Computed values

1. In6N4PAs (#156), -2% (0001) biaxial strain: PBEsol volume 18.3 Å³ per atom
2. NiSeO3 (#62), -4.5% (001) biaxial strain: PBEsol (remark: not the ground state) volume 10.0 Å³ per atom
3. Cu4Zr4Si3Ge (#6): r²SCAN+rVV10 volume 15.5 Å³ per atom
4. TiMg2O4 (#74), -2.4% (010) biaxial strain: HSE06 volume 10.3 Å³ per atom
5. MgRbK3P2 (#160): PBEsol volume 36.7 Å³ per atom
6. post-perovskite MgGeO3, -1% (001) biaxial strain: PBEsol mean electron effective mass 0.29 electron masses
7. C2H6Hg (#14): rVV10 formation energy -0.05 eV per atom
8. Ru2Ba2O7 (#227): r2SCAN density 6.430 g/cm³, mean distance to the nearest neighbour 2.077 Å, lattice constant a 10.68 Å, mean distance from the Ba site to its 2 nearest neighbours 2.311 Å
9. SnTi2ZrS8 (#3), with the lattice vectors of ZrTi2SnSe8: r²SCAN+D3(BJ) mean distance to the nearest neighbour 2.486 Å, mean distance from the S site to its 3 nearest neighbours 2.538 Å
10. FeMn (#51): mBEEF (remark: doubtful: it includes the strain energy of another functional's geometry) formation energy 0.47 eV per atom
11. PdS2Br6 (#2): rSCAN calculated band gap 1.30 eV
12. GaIn3TeSe2S (#8), Cm configuration, 50% heteroatomic pairs: r²SCANh calculated band gap 1.44 eV
13. Bi2CdS4 (#166), uniaxially strained by -0.75% along [1-100]: HSE06+D3 calculated smallest direct gap 1.684 eV, energy relative to the unstrained cell 0.380 meV/atom, uniaxial stress, positive in tension -0.601 GPa
14. Sr6AsP2At3 (C2/m), C2/m order with 67% unlike pairs: HSE06 lattice constant a 7.935 Å, lattice constant b 13.74 Å, lattice constant c 8.449 Å, density 4.905 g/cm³, mean distance to the nearest neighbour 3.182 Å
15. Ni5PtCoPd3 (#6), +3% (001) biaxial strain: PBEsol longest distance from Ni to its first shell of neighbours 2.895 Å, strain normal to the (001) plane -2.788 %
16. Be4FeSi (F-43m): PBEsol (remark: without LO-TO splitting) highest zone-center phonon frequency 953 cm⁻¹